Crystal	Case	Theory	Remark	Result
hydroxylated (0001) slab of hexagonal La2O3 bearing 10.0 OH per square nanometer of surface	reaction O-H* + Hf(NMe2)4 → O-Hf(NMe2)3* + HNMe2 (first ligand exchange), 1.20 nm² cell	HSE06-D3(BJ)//r²SCAN+rVV10	r2SCAN+rVV10 missed its lab check on barriers	activation energy from the adsorbed state 0.33 eV; relative energy of the transition state (zero = separated reactants) -1.92 eV; reverse barrier height with respect to the products in their adsorbed state 0.34 eV; overall activation energy, largest rise from any state to a later one, with desorption included 0.59 eV
Si(100)-(2×1), with one Cl on each dimer atom	etch step (*Si)2(*SiCl)SiCl + CF2(g) → (*Si)(*SiCl)SiCl-CF2-*Si (CF2 inserting into the Si-Si back bond), 1.18 nm² cell	r²SCAN+rVV10	this method missed its lab check on barriers	activation energy from the adsorbed state 0.27 eV; transition state energy ETS referenced to the free reactants 0.16 eV; Ea,rev 1.66 eV; overall forward barrier (maximum energy rise between any two states in reaction order) 0.27 eV
a-Ta2O5 with a surface OH coverage of 4.7 per nm²	reaction O-H* + Hf(NO3)4 → O-Hf(NO3)3* + HNO3, 1.27 nm² cell	r²SCAN+rVV10	this method missed its lab check on barriers; one patch of a glass that a learned potential made; the saddle may be that of another motion; the slab has a lower form	activation barrier from the adsorbed state 1.37 eV; ΔETS (vs. separated reactants) -1.12 eV
methylated a-SiO2 representing SiOCH, with surface densities of 2.8 nm⁻² for Si-CH3 and 1.4 nm⁻² for OH	reaction CHO2* + H2 → HCOOH + H* at a full inhibitor layer of HCOOH (bound by HCOOH + OH* → CHO2* + H2O; 1.4 per nm²), 1.45 nm² cell	HSE06-D3(BJ)//r²SCAN+rVV10	r2SCAN+rVV10 missed its lab check on layers' densities and losses; one patch of a glass that a learned potential made; the slab may have a lower form	activation barrier from the adsorbed state 1.82 eV; ΔETS (vs. separated reactants) 1.72 eV; energy change of reaction from isolated reactants to adsorbed products 0.59 eV; reaction energy between isolated reactants and isolated products 0.89 eV; desorption energy of the gaseous by-product 0.30 eV
clean (0001) surface of ruthenium	reaction RuO4 → RuO3* + O* at a full inhibitor layer of ethanethiol (bound by EtSH → C2H5S* + ½ H2; 6.3 per nm²), less one molecule per cell,, 1.57 nm² cell	optB88-vdW//r²SCAN+rVV10	not checked against measurements; an unconfirmed saddle; its electronic state is in doubt; the inhibitors move aside, over an unknown barrier	activation barrier from the adsorbed state 0.36 eV
clean (111) surface of copper	reaction Hf(NEtMe)4 → C12H31HfN4* + H* (by C-H scission; Hf(NEtMe)4 = tetrakis(ethylmethylamido)hafnium), 1.48 nm² cell	RPBE//r²SCAN+rVV10	r2SCAN+rVV10 missed its lab check on barriers	activation barrier from the adsorbed state 0.54 eV; ΔETS (vs. separated reactants) 2.16 eV
a-Al2O3 with a surface OH coverage of 7.2 per nm²	reaction OctPO3H2 → C8H18O3P* + H* (by O-H scission; OctPO3H2 = octylphosphonic acid), 2.22 nm² cell	optB88-vdW//r²SCAN+rVV10	r2SCAN+rVV10 missed its lab check on barriers; includes a surface proton's move; one patch of a glass that a learned potential made; other bonds change too; the slab has a lower form	activation barrier from the adsorbed state 0.70 eV
clean silicon (001) 2×1 surface with one antimony atom just beneath the site	reaction PH3(g) → PH2* + H* (dissociative adsorption) at the two atoms of one dimer (bare Si and bare Si), 2.36 nm² cell	r²SCAN+rVV10	this method missed its lab check on barriers	activation energy from the adsorbed state 0.77 eV; relative energy of the transition state (zero = separated reactants) -0.55 eV; Ea,rev 1.67 eV